| Crystal | Case | Functional | Remark | Result |
|---|---|---|---|---|
| elementary step Al(C2H5)3Br* → Al(C2H5)3* + Br* on D0₂₃-type ZrAl3(110) with Al termination | - | harmonic transition-state theory on RPBE//rev-vdW-DF2 | - | log10 of the rate constant of the forward reaction in s⁻¹ at 200 °C 8.9; log10 of the rate constant of the forward reaction in s⁻¹ at 300 °C 9.7; log10 of the rate constant of the forward reaction in s⁻¹ at 400 °C 10.2; log10 of the reverse reaction rate per site in s⁻¹ at unit coverages and 300 °C 9.2 |
| reaction chd* → cyclo[CH2CHCHCHCHCH]* + H* on Rh(111) precovered with 6.0 Cl per nm² | 1.01 nm² cell, chd: 1,3-cyclohexadiene | harmonic transition-state theory on RPBE//rev-vdW-DF2 | the layer rearranges into a higher form than its reference, and a lower one may exist; may be too fast, as any rise to the separated fragments isn't counted; the reactant is unbound in this method, so this means little | log10 of the rate constant of the forward reaction in s⁻¹ at 200 °C 9.6; log10 of the rate constant of the forward reaction in s⁻¹ at 300 °C 10.2; log10 of the rate constant of the forward reaction in s⁻¹ at 400 °C 10.6 |
| elimination of the cyclopentadienyl ligand from surface-bound Al(N(CH3)2)2(cyclopentadienyl), leaving Al(N(CH3)2)2* and cyclopentadienyl* on the Al-terminated (10-11) face of Ni2Al3 | - | harmonic transition-state theory on optB88-vdW//rev-vdW-DF2 | the same calculation in rev-vdW-DF2 missed its lab check on barriers; an adsorbate's ring lies on the surface, and has nearly left its metal | log10 of the rate constant of the forward reaction in s⁻¹ at 200 °C 6.7; log10 of the rate constant of the forward reaction in s⁻¹ at 300 °C 7.8; log10 of the rate constant of the forward reaction in s⁻¹ at 400 °C 8.7 |
| SiCl3N(CH3)2(a) → SiCl2N(CH3)2(a) + Cl(a) on the Si-terminated (110) face of Mo5Si3 | - | harmonic transition-state theory on RPBE//rev-vdW-DF2 | the saddle is mainly another motion than the bond's breaking; the reactant is unbound in this method, so this means little | log10 of the rate constant of the forward reaction in s⁻¹ at 200 °C 2.5; log10 of the rate constant of the forward reaction in s⁻¹ at 300 °C 4.1; log10 of the rate constant of the forward reaction in s⁻¹ at 400 °C 5.2 |
| the reaction Ru(CH2CHCHCH2)(PhEt)* → Ru(cyclo[C(CHCH3)CHCHCHCHCH])(CH2CHCHCH2)* + H* on Ru(0001) precovered with 0.6 PhEt per nm² | 1.59 nm² cell, PhEt: ethylbenzene | harmonic transition-state theory on RPBE//rev-vdW-DF2 | a bond is so stretched that an adsorbate may be little more than its pieces; the barrier may be far too high, as the path may not begin at the reactant's lowest pose; may be too fast, as any rise to the separated fragments isn't counted | log10 of the rate constant of the forward reaction in s⁻¹ at 200 °C 1.4; log10 of the rate constant of the forward reaction in s⁻¹ at 300 °C 3.3; log10 of the rate constant of the forward reaction in s⁻¹ at 400 °C 4.6 |
| decomposition of SiH2I2* to SiH2I* + I* over silicon-terminated tetragonal MoSi2(112) with preadsorbed chlorine (8.1 atoms/nm²) | in-plane cell area 1.24 nm² | harmonic transition-state theory on optB88-vdW//rev-vdW-DF2 | the same calculation in rev-vdW-DF2 missed its lab check on clean surfaces' barriers; the surface itself rearranges; the layer has a lower arrangement that the search missed; the layer rearranges into a higher form than its reference, and a lower one may exist; may include a further rebuilding of the surface; the barrier may be too low, as DFT didn't follow the whole path | log10 of the rate constant of the forward reaction in s⁻¹ at 200 °C -11.5; log10 of the rate constant of the forward reaction in s⁻¹ at 300 °C -7.3; log10 of the rate constant of the forward reaction in s⁻¹ at 400 °C -4.3 |
| reaction MoO2(acac)2* → MoO2(acac)* + acac* on Mo(110) precovered with 3.4 C2H5 per nm² | 1.75 nm² cell, acac: acetylacetonate | harmonic transition-state theory on r2SCAN+rVV10//rev-vdW-DF2 | the same calculation in rev-vdW-DF2 missed its lab check on clean surfaces' barriers; the barrier may be far too high, as the path may not begin at the reactant's lowest pose; the barrier may be far too high, as the top wasn't joined to the reactant; no saddle, as the path falls straight to the products; may be too fast, as any rise to the separated fragments isn't counted | log10 of the rate constant of the forward reaction in s⁻¹ at 200 °C 5.8; log10 of the rate constant of the forward reaction in s⁻¹ at 300 °C 7.1; log10 of the rate constant of the forward reaction in s⁻¹ at 400 °C 8.0; log10(sr) at 300 °C, with sr the reactive sticking coefficient without blocking by the layer 0.0 |
| *SiI3OCH3 decomposition to *CH3O + *SiI3 over the Si-terminated (021) facet of ZrSi2 (lattice constants c < a < b) | - | harmonic transition-state theory on rev-vdW-DF2 | this method missed its lab check on barriers; the path may rise further; only an estimate, as no saddle converged; further bonds break past the saddle | log10 of the rate constant of the forward reaction in s⁻¹ at 200 °C 10.5; log10 of the rate constant of the forward reaction in s⁻¹ at 300 °C 10.8; log10 of the rate constant of the forward reaction in s⁻¹ at 400 °C 11.0; log10 of the reverse reaction rate per site in s⁻¹ at unit coverages and 300 °C -2.1; common logarithm of the reaction probability per molecule striking the surface from the gas at 300 °C -0.3 |
| H abstraction from N2H4* forming NH2NH* and H* on Ir(211) functionalized with 1.6 acac per nm² | 1.82 nm² cell, acac: acetylacetonate | harmonic transition-state theory on optB88-vdW//rev-vdW-DF2 | the same calculation in rev-vdW-DF2 missed its lab check on clean surfaces' barriers; the layer rearranges into a higher form than its reference, and a lower one may exist; the layer has a lower arrangement that the search missed; the layer rearranges into a lower form than its reference; the search may have missed a lower arrangement of the layer | log10 of the rate constant of the forward reaction in s⁻¹ at 200 °C 6.0; log10 of the rate constant of the forward reaction in s⁻¹ at 300 °C 7.3; log10 of the rate constant of the forward reaction in s⁻¹ at 400 °C 8.2; log10 of the reverse reaction rate per site in s⁻¹ at unit coverages and 300 °C 3.4 |
| Al(C2H5)3* ⟶ Al(C2H5)2* + C2H5* on Al/Sc-terminated Al3Sc(111) with an Cl areal density of 6.9 atoms per nm² | in-plane cell area 1.16 nm² | harmonic transition-state theory on rev-vdW-DF2 | this method missed its lab check on clean surfaces' barriers; the layer rearranges into a higher form than its reference, and a lower one may exist; may be too fast, as any rise to the separated fragments isn't counted | log10 of the rate constant of the forward reaction in s⁻¹ at 200 °C 6.0; log10 of the rate constant of the forward reaction in s⁻¹ at 300 °C 6.7; log10 of the rate constant of the forward reaction in s⁻¹ at 400 °C 7.2 |
| the reaction CH3CH* → CH3* + CH* on Al/Cu-terminated η2-CuAl(001) (axes b < c < a) | - | harmonic transition-state theory on rev-vdW-DF2 | this method missed its lab check on barriers | log10 of the rate constant of the forward reaction in s⁻¹ at 200 °C -8.3; log10 of the rate constant of the forward reaction in s⁻¹ at 300 °C -4.5; log10 of the rate constant of the forward reaction in s⁻¹ at 400 °C -1.9; log10 of the reverse reaction rate per site in s⁻¹ at unit coverages and 300 °C -6.1 |
| reaction Cu(CF3C(O)CC(CF3)O)(cod)* → Cu(cod)* + CF3C(O)CC(CF3)O* on Al-terminated θ-CuAl2(001) | cod: 1,5-cyclooctadiene | harmonic transition-state theory on RPBE//rev-vdW-DF2 | - | log10 of the rate constant of the forward reaction in s⁻¹ at 200 °C 12.0; log10 of the rate constant of the forward reaction in s⁻¹ at 300 °C 12.1; log10 of the rate constant of the forward reaction in s⁻¹ at 400 °C 12.2; log10 of the reverse reaction rate per site in s⁻¹ at unit coverages and 300 °C 2.1 |
| dissociation of Ir(cyclo[CCHCHCHCH])(CO)2* into Ir(CO)2* and cyclo[CCHCHCHCH]* on Al/Ir-terminated IrAl(110) | - | harmonic transition-state theory on r2SCAN+rVV10//rev-vdW-DF2 | the same calculation in rev-vdW-DF2 missed its lab check on barriers; an adsorbate's ring lies on the surface, and has nearly left its metal | log10 of the rate constant of the forward reaction in s⁻¹ at 200 °C 1.3; log10 of the rate constant of the forward reaction in s⁻¹ at 300 °C 3.4; log10 of the rate constant of the forward reaction in s⁻¹ at 400 °C 4.9 |
| HCN(a) → CH(a) + N(a) on the Al-terminated (100) face of NiAl | - | harmonic transition-state theory on r2SCAN+rVV10//rev-vdW-DF2 | the same calculation in rev-vdW-DF2 missed its lab check on barriers | log10 of the rate constant of the forward reaction in s⁻¹ at 200 °C -0.8; log10 of the rate constant of the forward reaction in s⁻¹ at 300 °C 1.6; log10 of the rate constant of the forward reaction in s⁻¹ at 400 °C 3.4; log10 of the reverse reaction rate per site in s⁻¹ at unit coverages and 300 °C -7.7; common logarithm of the reaction probability per molecule striking the surface from the gas at 300 °C 0.0 |
| the reaction (Cp)* → CHCHCHCHCH* on Pt(111) | - | harmonic transition-state theory on rev-vdW-DF2 | this method missed its lab check on barriers | log10 of the rate constant of the forward reaction in s⁻¹ at 200 °C -1.4; log10 of the rate constant of the forward reaction in s⁻¹ at 300 °C 1.2; log10 of the rate constant of the forward reaction in s⁻¹ at 400 °C 3.0; log₁₀ of the backward rate constant kb (s⁻¹) at 300 °C 4.0 |
| the reaction Ta(NH3)Cp(CO)* → Ta(NH3)(Cp)* + CO* on N-terminated ε-TaN(10-11) | - | harmonic transition-state theory on optB88-vdW//rev-vdW-DF2 | the same calculation in rev-vdW-DF2 missed its lab check on barriers | log10 of the rate constant of the forward reaction in s⁻¹ at 200 °C 4.8; log10 of the rate constant of the forward reaction in s⁻¹ at 300 °C 6.2; log10 of the rate constant of the forward reaction in s⁻¹ at 400 °C 7.1; log10 of the reverse reaction rate per site in s⁻¹ at unit coverages and 300 °C 13.0 |
| reaction WH2Cp2* + H* → WHCp2* + H2* on W(110) | - | harmonic transition-state theory on optB88-vdW//rev-vdW-DF2 | the same calculation in rev-vdW-DF2 missed its lab check on barriers; an adsorbate's ring lies on the surface, and has nearly left its metal; the barrier may be far too high, as the path may not begin at the reactant's lowest pose | 200 °C forward rate constant per site at unit coverages, log10(k/s⁻¹) -6.0; 300 °C forward rate constant per site at unit coverages, log10(k/s⁻¹) -2.5; 400 °C forward rate constant per site at unit coverages, log10(k/s⁻¹) 0.0; log10 of the reverse reaction rate per site in s⁻¹ at unit coverages and 300 °C 4.0 |
| reaction SiH2Cl2* → SiH2Cl* + Cl* on Si-terminated PtSi(011) (axes b < a < c) precovered with 3.8 CH2CHCH2 per nm² | in-plane cell area 1.58 nm² | harmonic transition-state theory on optB88-vdW//rev-vdW-DF2 | the same calculation in rev-vdW-DF2 missed its lab check on clean surfaces' barriers; the barrier may be too high, as the path starts above the reactants' lowest state; the layer rearranges into a higher form than its reference, and a lower one may exist | log10 of the rate constant of the forward reaction in s⁻¹ at 200 °C 0.3; log10 of the rate constant of the forward reaction in s⁻¹ at 300 °C 2.3; log10 of the rate constant of the forward reaction in s⁻¹ at 400 °C 3.7; log10 of the reverse reaction rate per site in s⁻¹ at unit coverages and 300 °C -3.9; log10(sr) at 300 °C, with sr the reactive sticking coefficient without blocking by the layer -8.8 |
| *HfNI2 → *HfNI + *I on the Hf/N-terminated HfN(100) facet | - | harmonic transition-state theory on rev-vdW-DF2 | this method missed its lab check on barriers | log10 of the rate constant of the forward reaction in s⁻¹ at 200 °C 5.0; log10 of the rate constant of the forward reaction in s⁻¹ at 300 °C 6.4; log10 of the rate constant of the forward reaction in s⁻¹ at 400 °C 7.3; log10 of the reverse reaction rate per site in s⁻¹ at unit coverages and 300 °C 9.4 |
| surface reaction Si3H8(ads) → SiH3SiHSiH3(ads) + H(ads) on Ni/Si-terminated NiSi(111) initially covered with CO at 8.6 per nm² | in-plane cell area 1.16 nm² | harmonic transition-state theory on r2SCAN+rVV10//rev-vdW-DF2 | the same calculation in rev-vdW-DF2 missed its lab check on clean surfaces' barriers; the surface itself rearranges; the barrier may be too high, as the path starts above the reactants' lowest state; the layer rearranges into a higher form than its reference, and a lower one may exist | log10 of the rate constant of the forward reaction in s⁻¹ at 200 °C -7.5; log10 of the rate constant of the forward reaction in s⁻¹ at 300 °C -4.3; log10 of the rate constant of the forward reaction in s⁻¹ at 400 °C -2.1 |
| reaction Ru(EtCp)2* → Ru(EtCp)* + (EtCp)* on Al-terminated RuAl(100) precovered with 2.5 CH3 per nm² | in-plane cell area 1.61 nm² | harmonic transition-state theory on optB88-vdW//rev-vdW-DF2 | the same calculation in rev-vdW-DF2 missed its lab check on clean surfaces' barriers; the saddle has no imaginary mode on a rigid slab; DFT didn't follow the whole path; may be too fast, as any rise to the separated fragments isn't counted | log10 of the rate constant of the forward reaction in s⁻¹ at 200 °C -10.6; log10 of the rate constant of the forward reaction in s⁻¹ at 300 °C -6.7; log10 of the rate constant of the forward reaction in s⁻¹ at 400 °C -3.9; log10(sr) at 300 °C, with sr the reactive sticking coefficient without blocking by the layer -13.7 |
| the reaction CH3CH* → CH3C* + H* on Si/Ti-terminated Ti5Si3(0001) | - | harmonic transition-state theory on rev-vdW-DF2 | this method missed its lab check on barriers; the program warned about an electronic state | log10 of the rate constant of the forward reaction in s⁻¹ at 200 °C 8.9; log10 of the rate constant of the forward reaction in s⁻¹ at 300 °C 9.6; log10 of the rate constant of the forward reaction in s⁻¹ at 400 °C 10.1; log10 of the reverse reaction rate per site in s⁻¹ at unit coverages and 300 °C -0.1 |
| reaction Ni(CH2CHCH)* → Ni* + CH2CHCH* on Ni-terminated δ-Ni2Si(100) (axes b < a < c) precovered with 8.6 SiCl per nm² | in-plane cell area 1.05 nm² | harmonic transition-state theory on RPBE//rev-vdW-DF2 | the layer rearranges into a higher form than its reference, and a lower one may exist; the layer has a lower arrangement that the search missed; the barrier may be far too high, as the path may not begin at the reactant's lowest pose; the saddle has no imaginary mode on a rigid slab | log10 of the rate constant of the forward reaction in s⁻¹ at 200 °C -13.2; log10 of the rate constant of the forward reaction in s⁻¹ at 300 °C -8.7; log10 of the rate constant of the forward reaction in s⁻¹ at 400 °C -5.5 |
| Co(CH2CHCH2)(CO)3* → Co(CH2CHCH)(CO)3* + H* step on CoSi2(111) with Si termination and 8.1 H per nm² preadsorbed | in-plane cell area 1.49 nm² | harmonic transition-state theory on rev-vdW-DF2 | this method missed its lab check on clean surfaces' barriers; the layer has a lower arrangement that the search missed; the barrier may be far too high, as the path may not begin at the reactant's lowest pose; may be too fast, as any rise to the separated fragments isn't counted | log10 of the rate constant of the forward reaction in s⁻¹ at 200 °C 4.7; log10 of the rate constant of the forward reaction in s⁻¹ at 300 °C 6.3; log10 of the rate constant of the forward reaction in s⁻¹ at 400 °C 7.4 |